Computed values

[HSE] Mg4IrBi (C2/c): calculated Eg^SOC = 0.00 eV
[r²SCAN] La4Au3Ga (Pmm2): calculated Eg^SOC = 0.00 eV
[r2SCAN+U] Ce4Pu3O12 (P-1): calculated Eg^SOC = 0.00 eV
[r²SCAN] MnPt6Au (P4/mmm): calculated Eg^SOC = 0.00 eV
[r²SCAN] Nd3Au6Sn5 (Pmmn) (remark: 4f levels left out): calculated Eg^SOC = 0.00 eV
[r2SCAN+rVV10] La6SnBi2Te3 (C2/m): calculated Eg^SOC = 0.00 eV
[r²SCAN] Ba2LaReO6 (Fm-3m): calculated Eg^SOC = 0.00 eV
[r2SCAN+rVV10] La8Sn3Sb3 (C2): calculated Eg^SOC = 0.00 eV
[HSE] W3MoTe2Se2S4 (P3m1): calculated Eg^SOC = 0.00 eV
[r²SCAN] Ba5RhAu2O (Cmc2_1): calculated Eg^SOC = 0.00 eV
[HSE] AuSbTe (P3m1): calculated Eg^SOC = 0.00 eV
[HSE] Au3AlBi (P-1): calculated Eg^SOC = 0.00 eV